With HISS, we obtain for a Si vacancy with 4 N in place of 4 C beside it near the interface of SiO2 on the polar faces of 4H-SiC (3.2 Å into the 4H-SiC from interface 1, the Si face, (0001), of 4H-SiC against SiO2) (remark: one site in one model; the defect moves or rebonds away from this site; not checked against measurements) a passivation reaction energy (negative if exothermic) exchanging atoms with N2 molecules and graphite (Fermi level at mid-gap of 4H-SiC) of -13.05 eV.